Calculations on CrFeRh2 (I4/mmm) with r²SCAN yield a calculated bandgap energy of 0.00 eV.
With r²SCAN, we obtain for Fe5Ge3 (#15) a per-atom electron population of the occupied Fe(3d) states of 6.8, a band center ε_3d − EF of occupied Fe states of -2.86 eV, a per-atom electron population of the occupied Ge(4s) states of 1.5, a band center ε_4s − EF of occupied Ge states of -9.57 eV, a per-atom electron population of the occupied Ge(4p) states of 3.1 and a band center ε_4p − EF of occupied Ge states of -4.26 eV.
With r²SCAN, we obtain for ScZrRhPd (#216) a real part of the dielectric constant at a wavelength of 633 nm of -4.2 and an imaginary permittivity ε″ at 633 nm of 7.9.
Calculations on CaAc2CoO6 (P21/c) with HSE yield a calculated min. direct gap of 3.14 eV and a calculated band gap including spin-orbit coupling of 3.10 eV.
With r²SCAN, we obtain for BaSr2Al2Sn2 (Immm) a Fermi-level DOS including spin-orbit effects of 0.30 per eV per atom.
Calculations on C6H8N2O (P21/c) with r2SCAN+rVV10 yield an energy above the ground-state hull of 159 meV atom⁻¹, a cohesive energy (E_coh) of 4.76 eV/atom and a ρ of 1.38 g/cm³.
With r2SCAN+rVV10, we obtain for TiSnS3 (Pnma) a band gap pressure coefficient of -86.6 meV/GPa, a calculated dE_g/d ln V of 2.90 eV, a calculated direct-gap volume deformation potential aV of 2.79 eV and a bulk modulus −V(∂P/∂V) of 33.5 GPa.
Calculations on RhPt (Pmmn) with r²SCAN yield an imaginary part of the dielectric constant due to interband transitions at 0.5 eV of 222, an imaginary part of the dielectric constant due to interband transitions at 0.75 eV of 88, an imaginary part of the dielectric constant due to interband transitions at 1 eV of 61, an imaginary part of the dielectric constant due to interband transitions at 1.25 eV of 47, an imaginary part of the dielectric constant due to interband transitions at 1.5 eV of 37 and an imaginary part of the dielectric constant due to interband transitions at 2 eV of 26.
Calculations on A-site-ordered perovskite BaLaCo2O6 with r2SCAN+U yield a main component Vzz of the EFG tensor at Ba of -0.40 ×10²¹ V/m², a Ba-site field-gradient asymmetry parameter of 0.00, an absolute value of eQV_zz/h at the barium nucleus of 2.29 MHz, a highest ν_NQR(Ba) of 1.15 MHz, a main component Vzz of the EFG tensor at La of -3.58 ×10²¹ V/m² and a La-site field-gradient asymmetry parameter of 0.00.
With r²SCAN, we obtain for MgFeIr2 (#225) a magnetic moment of 1.04 μB per atom.
With r²SCAN, we obtain for SrAu2ZnGa2 (#164) a real part of the dielectric constant at a wavelength of 633 nm of -1.2 and an imaginary permittivity ε″ at 633 nm of 19.
With r2SCAN+rVV10 shifted to the HSE06 gap, we obtain for Rb2NaBi (#194) a n⊥c (λ = 589 nm) of 3.06 and an index of refraction for c-polarized light (589 nm) of 3.20.
Calculations on Rh3InSnS2 (R-3m) with r²SCAN yield a ħω_p (intraband, unscreened) of 1.45 eV, a minimum unscreened plasma energy over polarizations of 1.28 eV, a lowest plasmon energy of 14.28 eV, a plasmonic quality factor −ε1/ε2 at 633 nm of 0.09, an αs (opaque sample) of 49 % and a daylight transmittance of a 10 nm film of 33 %.
Calculations on AgTa2O6 (#123) with r²SCAN yield a CIE L* of 39, a CIELAB a* of 5, a CIE 1976 b* coordinate of -7 and a chroma (C*ab) of 9.
With r²SCAN, we obtain for Sr3Ca12Y (#123) a volume scaling exponent of the magnetic moment of 0.20 and a bulk modulus −V(∂P/∂V) of 17.4 GPa.
Calculations on ZnNiP2O7 (P-1) with r2SCAN+U yield a rigidity modulus of 52.6 GPa, a Young's modulus E of 138 GPa, a Poisson's ratio (μ) of 0.31, a ρ of 4.14 g/cm³, a bulk modulus −V(∂P/∂V) of 107 GPa and an AU of 1.1.